{"formula": "amorphous oxide with a metal composition of In:Ga:Zn = 1:2:1", "case": "O atom (bonded to 1 In and 2 Ga; 3.00 Å from the defect) at interstitial H (charge +1; as a hydroxyl; nearest metals Ga at 2.3 Å, Zn at 2.4 Å, Ga at 2.5 Å, Zn at 2.7 Å and Ga at 2.9 Å)", "xc": "HSE06 on r²SCAN geometries", "remark": "such values missed their lab check; a learned potential made the glass", "C_Q(¹⁷O) [MHz]": 5.87}
{"formula": "N(CH3)3 transfer from adsorbed AlH3(N(CH3)3) to the Al-terminated Al3Ti(110) surface (leaving adsorbed AlH3)", "xc": "rev-vdW-DF2", "remark": "this method puts whole depositions too far uphill", "reaction energy for separately adsorbed reactants and products [eV]": -0.12}
{"formula": "Pb", "sg": "Fm-3m", "case": "(111) surface plane, without surface reconstruction", "expt.": "Pb (Fm-3m): mean surface energy = 0.62 J/m² (high temperature, printed temperature unit doubtful)", "xc": "LDA on rescaled PBEsol geometries", "remark": "not checked against measurements", "surface formation energy [J/m2]": 0.44}
{"formula": "Nb3P", "sg": "P4_2/n", "xc": "r²SCAN+rVV10//rev-vdW-DF2", "remark": "not checked against measurements", "formation free energy at 200 °C with harmonic phonons, referenced to solid Nb and black phosphorus [eV atom⁻¹]": -0.716, "formation free energy at 300 °C with harmonic phonons, referenced to solid Nb and black phosphorus [eV atom⁻¹]": -0.710, "formation free energy at 400 °C with harmonic phonons, referenced to solid Nb and black phosphorus [eV atom⁻¹]": -0.705}